DFT results

Within RPBE-D3//r2SCAN+rVV10, WCl6 adsorbed on hydroxylated m-ZrO2(-111), 4.5 bridging OH nm⁻² (coverage 0.75 per nm², reacted: split into WCl5 (on O and Zr) and Cl (on Zr), 1 W-Cl bond opened) (remark: not checked against measurements; other products may be lower) is found to have a reactive adsorption energy from the gas (negative if exothermic) of -3.14 eV.

Within rev-vdW-DF2, HNMe2 adsorbed on Co(0001), with a full layer of H in fcc hollows (coverage 1.19 per nm², reacted: C2H8N (with H from the surface, unbound)) (remark: not checked against measurements; other products may be lower) is found to have a reactive adsorption energy from the gas (negative if exothermic) of -0.40 eV.

OH adsorbed on hydroxylated rutile SnO2(110), with 4.7 terminal OH and 4.7 bridging OH per nm² (coverage 0.78 per nm², reacted: OH2 (with H from the surface, unbound)) was studied in ωB97M-V//r2SCAN+rVV10 (remark: not checked against measurements; depends on the slab's thickness; other products may be lower), where its reactive adsorption energy from the gas (negative if exothermic) equals -0.23 eV.

Sn(NMe2)4 adsorbed on bare InP(110) (coverage 0.68 per nm², reacted: split into SnC6H18N3 (on In) and C2H6N (on P), 1 Sn-N bond opened) was studied in ωB97M-V//r2SCAN+rVV10 (remark: the same calculation in r2SCAN+rVV10 missed its lab check; other products may be lower), where its reactive adsorption energy from the gas (negative if exothermic) equals -2.61 eV.

Within ωB97M-V//r2SCAN+rVV10, trifluoroacetylacetone (enol) adsorbed on Si(100)-(2×1), with one OH and one H on each dimer, and every OH on the same side of the row (coverage 0.85 per nm², reacted: 1 of its O on 1 Si, 1 of its C on 1 Si, inserted into a surface bond, and in the surface 1 Si-Si bond opened) (remark: not checked against measurements; other products may be lower) is found to have a reactive adsorption energy from the gas (negative if exothermic) of -1.44 eV.

Within HSE06-D3//r2SCAN+rVV10, aniline adsorbed on GaN(0001), with OH on three in four of the top Ga atoms and H2O on the rest (coverage 0.95 per nm², reacted: C6H8N (with H from the surface, unbound)) (remark: not checked against measurements; the slab has an unscreened polarization field; the surface is metastable, as it has a lower form; other products may be lower) is found to have a reactive adsorption energy from the gas (negative if exothermic) of -0.97 eV.

Within r2SCAN+rVV10, H2Se on hydroxylated monoclinic HfO2(-111) with 2.3 terminal and 2.3 bridging OH per nm² (coverage 0.76 per nm², reacted: split into SeH (on Hf) and H (on O), 1 Se-H bond opened) (remark: not checked against measurements; other products may be lower) is found to have a reactive adsorption energy from the gas (negative if exothermic) of -1.17 eV.

Within vdW-DF2, pyridine adsorbed on Ir(111), with a quarter layer of O in fcc hollows (2×2) (coverage 0.98 per nm², reacted: split into C5H4N (on Ir and O) and H (on Ir), 1 C-H bond opened) (remark: not checked against measurements; other products may be lower) is found to have a reactive adsorption energy from the gas (negative if exothermic) of -1.26 eV.

Within RPBE-D3//r2SCAN+rVV10, XeF2/Ge(100)-p(2×2), clean surface with buckled dimers (coverage 0.78 per nm², reacted: split into Xe (unbound) and 2 × F (on Ge), 2 Xe-F bonds opened) (remark: the same calculation in r2SCAN+rVV10 missed its lab check) is found to have a reactive adsorption energy from the gas (negative if exothermic) of -5.54 eV.

HF adsorbed at the bare (100) facet of NiO (coverage 0.73 per nm², reacted: split into F (on Ni) and H (on O), 1 F-H bond opened) was studied in rev-vdW-DF2//r2SCAN+rVV10 (remark: not checked against measurements; no Hubbard U; other products may be lower), where its reactive adsorption energy from the gas (negative if exothermic) equals -0.53 eV.

Sr(C5Me5)2 adsorbed on α-cristobalite SiO2(101) with 4.9 single silanols per nm² (coverage 0.61 per nm², reacted: split into SrC10H15 (on O) and C10H16 (with H from the surface, unbound), 5 Sr-C bonds opened) was studied in HSE06-D3//r2SCAN+rVV10 (remark: the same calculation in r2SCAN+rVV10 missed its lab check; other products may be lower), where its reactive adsorption energy from the gas (negative if exothermic) equals -2.45 eV.

HCl adsorbed on bare diamond(100), with symmetric dimers (2×1) (coverage 0.99 per nm², reacted: split into Cl (on C) and H (on C), 1 Cl-H bond opened) was studied in rev-vdW-DF2//r2SCAN+rVV10 (remark: the same calculation in r2SCAN+rVV10 missed its lab check; other products may be lower), where its reactive adsorption energy from the gas (negative if exothermic) equals -2.28 eV.

the HfBr4 adsorption complex on clean W(110) (coverage 0.88 per nm², reacted: split into HfBr2 (on W) and 2 × Br (on W), 2 Br-Hf bonds opened) was studied in r2SCAN+rVV10 (remark: this method missed its lab check; other products may be lower), where its reactive adsorption energy from the gas (negative if exothermic) equals -3.89 eV.

Within RPBE-D3//r2SCAN+rVV10, XeF2 adsorbed on Si0.5Ge0.5(100), with OH on each dimer's Si and H on its Ge, on alternate sides of the row (coverage 0.82 per nm², reacted: split into Xe (unbound), F (on Ge) and F (on Si), 2 Xe-F bonds opened) (remark: not checked against measurements; one random arrangement of the alloy; other products may be lower) is found to have a reactive adsorption energy from the gas (negative if exothermic) of -5.89 eV.

the SiCl4 adsorption complex on clean Ru(10-10) (coverage 1.09 per nm², reacted: split into SiCl2 (on Ru) and 2 × Cl (on Ru), 2 Si-Cl bonds opened) was studied in rev-vdW-DF2 (remark: the same calculation in r2SCAN+rVV10 missed its lab check; other products may be lower), where its reactive adsorption energy from the gas (negative if exothermic) equals -4.26 eV.

Sn(NMe2)4 adsorbed on amorphous InGaZnO4 with 6.9 OH per nm² (coverage 0.86 per nm², reacted: SnC8H25N4 (with H from the surface, on Ga and O)) was studied in RPBE-D3//r2SCAN+rVV10 (remark: not checked against measurements; one small patch, and a learned potential made the glass; the surface is metastable, as it has a lower form; other products may be lower), where its reactive adsorption energy from the gas (negative if exothermic) equals -2.30 eV.

the SiH4/amorphous Al2O3 adsorption system with a bare substrate (coverage 0.90 per nm², reacted: split into SiH3 (on O) and H (on Al), 1 Si-H bond opened) was studied in ωB97M-V//r2SCAN+rVV10 (remark: not checked against measurements; one small patch, and a learned potential made the glass; other products may be lower), where its reactive adsorption energy from the gas (negative if exothermic) equals -1.47 eV.

Within rev-vdW-DF2, the ClF3 adsorption complex on clean Mo(110) (coverage 0.89 per nm², reacted: split into Cl (on Mo) and 3 × F (on Mo), 3 Cl-F bonds opened) (remark: the same calculation in r2SCAN+rVV10 missed its lab check) is found to have a reactive adsorption energy from the gas (negative if exothermic) of -12.78 eV.

acetylacetone (enol) adsorbed on bare AlN(10-10) (coverage 1.08 per nm², reacted: split into C5H7O2 (on Al and N) and H (on N), 1 O-H bond opened) was studied in ωB97M-V//r2SCAN+rVV10 (remark: not checked against measurements; other products may be lower), where its reactive adsorption energy from the gas (negative if exothermic) equals -5.31 eV.

HF adsorbed on hydroxylated bixbyite Y2O3(111), with 3.1 bridging OH per nm² (coverage 0.52 per nm², reacted: split into F (on Y) and H (on O), 1 F-H bond opened) was studied in r2SCAN+rVV10 (remark: not checked against measurements; other products may be lower), where its reactive adsorption energy from the gas (negative if exothermic) equals -2.37 eV.

Within vdW-DF2, the HBr adsorption complex on clean Cu(100) (coverage 0.99 per nm², reacted: split into Br (on Cu) and H (on Cu), 1 Br-H bond opened) (remark: the same calculation in r2SCAN+rVV10 missed its lab check; other products may be lower) is found to have a reactive adsorption energy from the gas (negative if exothermic) of -1.13 eV.

Within rev-vdW-DF2, AlMe2(OiPr) adsorbed on TiN(111), with a full layer of O in the places of the next N, and H on one O in three (coverage 1.08 per nm², reacted: AlC5H14O (with H from the surface, on O)) (remark: not checked against measurements; an idealized termination; counts from the monomer, though the vapour can be largely dimers; other products may be lower) is found to have a reactive adsorption energy from the gas (negative if exothermic) of -2.31 eV.

Within rev-vdW-DF2//r2SCAN+rVV10, atomic N adsorbed on hydroxylated anatase TiO2(001), with 4.7 terminal OH per nm² (coverage 0.78 per nm², reacted: NH (with H from the surface, on O and Ti)) (remark: not checked against measurements; the real surface's reconstruction is left out; other products may be lower) is found to have a reactive adsorption energy from the gas (negative if exothermic) of -2.33 eV.

AlEt3 adsorbed on bare CoSi2(111), ending in a Si-Co-Si trilayer (coverage 0.91 per nm², reacted: split into AlC2H5 (on Co and Si) and 2 × C2H5 (on Si), 2 Al-C bonds opened) was studied in rev-vdW-DF2 (remark: not checked against measurements; counts from the monomer, though the vapour can be largely dimers; other products may be lower), where its reactive adsorption energy from the gas (negative if exothermic) equals -3.42 eV.

Within HSE06-D3//r2SCAN+rVV10, HCl adsorbed on hydroxylated bixbyite In2O3(111), with 3.4 bridging OH per nm² (coverage 0.56 per nm², reacted: split into Cl (on In) and H (on O), 1 Cl-H bond opened) (remark: not checked against measurements; other products may be lower) is found to have a reactive adsorption energy from the gas (negative if exothermic) of -2.06 eV.

Within r2SCAN+rVV10, MoCl5 adsorbed at the bare (111) facet of Cu2O (coverage 0.81 per nm², reacted: split into MoOCl3 (with O from the surface, on Cu and O) and 2 × Cl (on Cu), 2 Mo-Cl bonds opened) (remark: not checked against measurements; the surface is metastable, as it has a lower form; other products may be lower) is found to have a reactive adsorption energy from the gas (negative if exothermic) of -5.21 eV.

Within r2SCAN+rVV10, Si2Cl6 adsorbed on hydroxylated hexagonal La2O3(0001) with 10.0 OH per nm² (coverage 0.83 per nm², reacted: split into Si2Cl5 (on O) and Cl (on La), 1 Si-Cl bond opened) (remark: not checked against measurements; one of several forms of this termination; the surface is metastable, as it has a lower form; other products may be lower) is found to have a reactive adsorption energy from the gas (negative if exothermic) of -3.23 eV.

atomic Cl adsorbed on zinc-blende ZnS(110), with one H2S for each top Zn, a third of them split into SH and H (coverage 0.82 per nm², reacted: on 1 Zn, H2S came loose from the slab, and in the surface 1 S-Zn bond opened) was studied in r2SCAN+rVV10 (remark: not checked against measurements; the surface is metastable, as it has a lower form; other products may be lower), where its reactive adsorption energy from the gas (negative if exothermic) equals -1.84 eV.

adsorption structure of TaCl5 on bare, non-hydroxylated β-Ga2O3(010) (coverage 0.73 per nm², reacted: split into TaCl4 (on Ga and O) and Cl (on Ga), 1 Ta-Cl bond opened) was studied in HSE06-D3//r2SCAN+rVV10 (remark: not checked against measurements; the surface is metastable, as it has a lower form; other products may be lower), where its reactive adsorption energy from the gas (negative if exothermic) equals -5.46 eV.

Within r2SCAN+rVV10, ZnEt2 adsorbed on bare Rh(111) (coverage 1.01 per nm², reacted: split into ZnC2H5 (on Rh) and C2H5 (on Rh), 1 Zn-C bond opened) (remark: this method missed its lab check) is found to have a reactive adsorption energy from the gas (negative if exothermic) of -2.61 eV.

B2H6 adsorbed on bare MgO(100) (coverage 0.71 per nm², reacted: 1 of its B on 2 Mg and 1 O, rearranged, and in the adsorbate 1 B-H bond opened) was studied in HSE06-D3//r2SCAN+rVV10 (remark: not checked against measurements; other products may be lower), where its reactive adsorption energy from the gas (negative if exothermic) equals -1.43 eV.

ClF3 adsorbed on 4H-SiC(0001), with one H on each top Si atom (coverage 1.02 per nm², reacted: split into FCl (unbound) and 2 × F (on Si), 2 Cl-F bonds opened) was studied in ωB97M-V//r2SCAN+rVV10 (remark: not checked against measurements; other products may be lower), where its reactive adsorption energy from the gas (negative if exothermic) equals -7.18 eV.